First-principles data

Task: estimate the r2SCAN+rVV10 result for the reaction Si-O + H2 → Si-H + H-O of one molecule with one Si-O bond in ZrSiO4 (amorphous) (at one 1.61 Å bond picked for a low transition state, with the attacked Si bonded to 4 O, and the leaving O to 1 Si and 1 Zr at an angle of 126° to the bond, at the transition state) (remark: a learned potential made the glass; other bonds change too; the attacked bond doesn't fully break).
Answer: attacked-Si Bader charge 3.22 e, partial charge (Bader) on the leaving O -1.47 e, AIM charge on the attacking hydrogen atom from the reactant molecule -0.52 e and Bader charge of the transferred hydrogen 0.69 e